DFT results

GFN1-xTB (tight binding) gives Si7Sb (Amm2, No. 38) (middle pair) a pair interaction energy (negative = attractive) of 0.329 eV.
DFT-PBE gives Na8CdSb3 (Cm, No. 8) (close pair) (remark: doubtful: it includes the strain energy of another functional's geometry) a pair interaction energy (negative = attractive) of -0.401 eV.
DFT-PBE predicts that Hg6S5I (P1, No. 1) (far pair) (remark: doubtful) has a pair interaction energy (negative = attractive) of -1.474 eV.
DFT (LDA) predicts that Y4Sc2In2SN7 (I4mm, No. 107) (middle pair) (remark: doubtful: it includes the strain energy of another functional's geometry) has a pair interaction energy (negative = attractive) of 1.030 eV.
DFT-r2SCAN predicts that Mg9Te8S (R3m, No. 160) (far pair) has a pair interaction energy (negative = attractive) of -0.102 eV.
DFT (LDA) predicts that In2Ga6Te2SbSe5 (Pm, No. 6) (close pair) (remark: doubtful: it includes the strain energy of another functional's geometry) has a pair interaction energy (negative = attractive) of 0.028 eV.
PET-OMat-S (machine-learned potential) gives Ge3Sc6Sb6As2Te19 (P31m, No. 157) (far pair) (remark: doubtful: it includes the strain energy of another functional's geometry) a pair interaction energy (negative = attractive) of -0.292 eV.
PW91 predicts that GaSn7Ge8 (P-4m2) (far pair) (remark: doubtful: it includes the strain energy of another functional's geometry) has a pair interaction energy (negative = attractive) of 0.267 eV.
DFT-r2SCAN predicts that BiSi15 (P1, No. 1) (far pair) has a pair interaction energy (negative = attractive) of 0.065 eV.
DFT-r2SCAN predicts that In2Sc2Cd2O7N (Cm, No. 8) (close pair) (remark: doubtful: it includes the strain energy of another functional's geometry) has a pair interaction energy (negative = attractive) of -1.358 eV.
DFT-PBEsol predicts that Ag8Br2SI5 (P3m1, No. 156) (far pair) (remark: doubtful) has a pair interaction energy (negative = attractive) of -0.086 eV.
PET-OMat-S (machine-learned potential) predicts that Ru7Au (C2/m, No. 12) (close pair) has a pair interaction energy (negative = attractive) of -0.303 eV.
DFT-r2SCAN gives Bi7Sb (C2/m, No. 12) (close pair) a pair interaction energy (negative = attractive) of 0.015 eV.
rev-vdW-DF2 gives W9Ge6Si10Sb2 (Cm, No. 8) (close pair) (remark: doubtful: it includes the strain energy of another functional's geometry) a pair interaction energy (negative = attractive) of -0.235 eV.
MACE-MPA-0 (machine-learned potential) predicts that Ge2AlSi13 (P1) (middle pair) has a pair interaction energy (negative = attractive) of 0.025 eV.
LAK predicts that As15Te (P1, No. 1) (middle pair) (remark: doubtful: it includes the strain energy of another functional's geometry) has a pair interaction energy (negative = attractive) of -0.104 eV.